According to r2SCAN+rVV10, Sr2CaPd4Bi3 (No. 115) has a bare conduction-electron plasma energy E_p of 3.19 eV, a minimum unscreened plasma energy over polarizations of 2.47 eV, a lowest volume plasmon energy E_p of 11.17 eV, a plasmonic figure of merit −ε′/ε″ at 633 nm of 0.03, a solar absorptivity of the opaque material of 50 % and a T_vis of a 10 nm film of 43 %.